LDA predicts that lead replacing indium (PbIn) in GaIn2P2Sb (I-4m2, No. 119) (on 1 of 10 sublattice sites) (remark: doubtful: it includes the strain energy of another functional's geometry) has a substitutional energy of 1.3 eV. MACE-MPA-0 (machine-learned potential) predicts that H substituting for O in rutile GeO2 (P42/mnm) (1 in 16) has a substitutional energy of 3.6 eV. HSE06 predicts that carbon replacing nitrogen (CN) (4-fold site) in Hf4N5 (I4/m, No. 87) (on 1 of 20 sublattice sites) has a substitutional energy of 2.6 eV. GGA-PBEsol predicts that Ga substituting for Si (12-fold site) in Ti10Si7 (P-31m) (1 in 14) has a substitutional energy of 0.9 eV. PET-OMAD-S (machine-learned potential) predicts that bismuth replacing tantalum (BiTa) (site 1 of 3) in C8Hf3NbTa4 (P2/m, No. 10) (on 1 of 8 sublattice sites) has a substitutional energy of 7.7 eV. r²SCAN gives tin replacing aluminum (SnAl) (site 2 of 2) in D022 Al3Nb (on 1 of 27 sublattice sites) a substitutional energy of 1.2 eV. r²SCAN+rVV10 predicts that nickel replacing palladium (NiPd) in LaPd2Y (P4/mmm, No. 123) (on 1 of 16 sublattice sites) has a substitutional energy of 1.2 eV. HSE06 predicts that selenium replacing antimony (SeSb) in BeNaSb (P63/mmc, No. 194) (on 1 of 8 sublattice sites) (remark: doubtful: it includes the strain energy of another functional's geometry) has a substitutional energy of -0.1 eV. GGA-PBEsol predicts that lithium replacing palladium (LiPd) in Al3GePd3Pt (R3, No. 146) (on 1 of 12 sublattice sites) has a substitutional energy of 1.2 eV. GGA-PBEsol gives vanadium replacing chromium in Cr4Fe5 (I4/mmm, No. 139) (on 1 of 12 sublattice sites) (remark: doubtful: the cells may be in different spin or electronic states, so their differences needn't come from the stated change) a substitutional energy of -0.5 eV. HSE06 predicts that tellurium replacing sulfur (TeS) (site 2 of 2) in B2Cu2S3Se (C2, No. 5) (on 1 of 12 sublattice sites) has a substitutional energy of 1.6 eV. GGA-PBEsol gives Na substituting for Pd in delafossite PdCoO2 (R-3m) (1 in 7) a substitutional energy of -0.4 eV. rVV10 predicts that Cr substituting for Mo (site 1 of 2) in WTiMo2S8 (P3m1) (1 in 6) has a substitutional energy of 0.9 eV. r²SCAN predicts that In substituting for Ni in ZrNi2Si2 (I4/mmm) (1 in 10) has a substitutional energy of 2.8 eV. GGA-PBEsol gives tungsten replacing molybdenum (WMo) in CuMoZr2 (Fm-3m, No. 225) (on 1 of 8 sublattice sites) a substitutional energy of 0.4 eV. HSE06 gives arsenic replacing germanium (AsGe) (site 2 of 2) in GePd2 (P31m, No. 157) (on 1 of 9 sublattice sites) (remark: doubtful: it includes the strain energy of another functional's geometry) a substitutional energy of 0.3 eV.